DFT results

potassium gallium tungsten nitride (K3GaWN4) [Pnna] by PBEsol -> volume per atom 18.4 Å^3/atom
Si7O4N2 [P21], (111) slab by r2SCAN -> γ_surf 1.75 J m-2
ReMo2Ti2ScCu12Cs6Te8Se12S4 [Pm] by r2SCAN -> ρ 4.99 g cm⁻³, ΔE vs. competing phases 89 meV/atom, cohesive energy per atom 3.72 eV/atom
Hf2HgBBi2 [C2/m] by PBEsol -> ρ 11.73 g cm⁻³, ΔE vs. competing phases 63 meV/atom, DOS(EF) 0.31 per eV per atom